| Crystal | System | Theory | Remark | log10 of the unblocked reaction probability per gas-surface encounter at 300 °C (no blocking by the layer) |
|---|---|---|---|---|
| the reaction Ni(iPr-amd)2* → Ni(CH3CH(CH2)NC(CH3)NCH(CH3)CH3)(iPr-amd)* + H* on Al/Ni-terminated NiAl(110) precovered with 8.5 H per nm² | 1.64 nm² cell, iPr-amd: N,N'-diisopropylacetamidinate | harmonic transition-state theory on rev-vdW-DF2 | this method missed its lab check on clean surfaces' barriers; any barrier to entering the layer is left out; may be too fast, as any rise to the separated fragments isn't counted | -9.3 |